DFT results

Formula	Symmetry	Functional	Remark	Energy of mixing from InPSSe3 and InPSTe3 in the P1 structure [meV/atom]
In2P2S2Te5Se	P1	SCAN+rVV10	doubtful: it includes the strain energy of another functional's geometry	7.746